DFT results

Crystal, Symmetry, System, Theory, Result
Nb4VBi2, I4/mmm, -, DFT-r2SCAN, magnetization M 0.00 μB/atom
orthorhombic WSbAsSe2, "Pca21, No. 29", -, "the study of doping limits (r2SCAN+rVV10, against HSE06's band edges)", n-type pinning energy below the CBM 0.34 eV
tetragonal CrSc2O6, "I-42m, No. 121", -, DFT-r2SCAN, shear elastic modulus 58 GPa; Young's modulus E 156 GPa
zircon-type ThSiO4, -, (100) surface, DFT-r2SCAN, valence band maximum below the vacuum level 7.13 eV
Li2BaGeTe4, I-42m, (100) surface, r2SCAN+rVV10, valence band maximum below the vacuum level 5.75 eV
tetragonal Al5Zn3Be2As5Te5, "P-4, No. 81", -, DFT-r2SCAN, theoretical band gap Eg 2.09 eV
monoclinic NiCu2Si, "P21/m, No. 11", "(201) surface, spin-unpolarized", DFT-r2SCAN, WF 4.88 eV
rhombohedral TlIn11Th2B14O42, "R-3, No. 148", -, DFT-r2SCAN, mean atomic volume 11.4 A^3/atom